Computed values

Calculations on a freestanding Hf0.5Zr0.5O2 membrane with (001) faces and 6 cation layers, derived from the polar oIII polymorph (Pca2_1) (polar axis along c, alternating Hf/Zr layers, uptake of 2 HCl per 26 Å² on each face, face polarity labels taken from the as-cut slab) with PBEsol on r2SCAN+rVV10 geometries (remark: not checked against measurements; the film left that phase as it relaxed, and what it became depends on the search; sensitive to the arrangement of H) yield a ΔE_vac (P+ surface minus P− surface) of 0.00 eV.
With HSE06 on r2SCAN+rVV10 geometries, we obtain for a freestanding ZrO2 membrane with (101) faces and 8 cation layers, derived from the polar oIII polymorph (Pca2_1) (polar axis ∥ c, biaxial strain ε = +1.5%, 1 × (OH⁻ on the +P face, H⁺ on the −P face) added per 38 Å² surface cell) (remark: not checked against measurements; sensitive to the arrangement of H) a ΔE_vac (P+ surface minus P− surface) of 1.67 eV and a ΔIP vs. bare film (bulk VBM reference, mean of both surfaces) of 0.24 eV.
With LDA on r2SCAN+rVV10 geometries, we obtain for a freestanding HfO2 membrane with (011) faces and 8 cation layers, derived from the polar oIII polymorph (Pca2_1) (bulk P along [001], 1 surface oxygen per face per 37 Å² cell replaced, each by 2 fluorine atoms) (remark: not checked against measurements; it may have no barrier to the lower form; only metastable) a ΔE_vac (P+ surface minus P− surface) of -1.17 eV.